We ran DFT (LDA) on Cd7ZnSe8 [Cm] and found that its theoretical widest gap in the density of states around EF is 0.345 eV and its theoretical E_gap (HOMO-LUMO) is 0.345 eV.

We ran r2SCAN+SOC on neutral V_Al (site 3 of 3) in ordered CuGa0.5Al1.5 [P-4m2, No. 115] (48-atom supercell, referenced to the pure elements) (remark: doubtful) and found that its formation energy E_f is 2.13 eV.

We ran MACE-MPA-0 (machine-learned potential) on the (010) surface of MgZn2O3 [Cc] (4.8 Å film) and found that its surface energy per unit area is 1.16 J/m2.

We ran PET-MAD-S 1.6+D3(BJ) (machine-learned potential) on Bi3SbSe8 [P1, No. 1] and found that its arithmetic mean of the Voigt and Reuss shear moduli is 8.72 GPa, its Hill-averaged Young's modulus is 23.29 GPa, its highest Γ-point phonon frequency of the simulation cell is 256.9 1/cm, its energy of mixing ΔE_mix (reference states: SbSe2 and BiSe2, both in space group C2/m) is 0.677 meV/atom and its isotropic Poisson ratio (VRH) is 0.336.

When Rh_Sr (17-fold site) in monoclinic Sr2SiO4 (1 in every 8 substituted) is calculated with optB86b-vdW, the total spin moment per cell is 3 Bohr magnetons and the max. atomic spin moment ms is 2.180 Bohr magnetons.

We ran EV93 on a (001)-oriented FePTe surface [P21/c, No. 14] (8.2 Å thick layer) and found that its vacuum work function is 4.22 eV.

We ran DFT (LDA) on intermetallic Ni2InGa2 [P-3m1, No. 164] and found that its theoretical band gap is 0.00 eV.

When the (001) surface of rock-salt ZrN [Fm-3m] (9.1 Å film) is calculated with MVS, the vacuum work function is 1.86 eV. Experimentally, ZrN (Fm-3m) has a work function of 3.9 eV.

We ran DFT-PBEsol on manganese vanadium zirconium oxide (MnV2ZrO6) [R3, No. 146] and found that its max. atomic spin moment ms is 4.008 Bohr magnetons.

We ran DFT-r2SCAN on Ag_Cu in intermetallic MgCuIn4 [I4/mcm, No. 140] (1 in every 4 substituted) and found that its energy of substitution is -0.15 eV.

When Na_Zr in zirconium sulfide (ZrS) [P4/nmm, No. 129] (1 in every 16 substituted) is calculated with DFT-PBEsol, the energy of substitution is 0.63 eV.

We ran r2SCAN+rVV10 on Zn_Pb in scrutinyite (PbO2) (1 in every 8 substituted) and found that its total spin moment per cell is 2.031 Bohr magnetons and its max. atomic spin moment ms is 0.545 Bohr magnetons.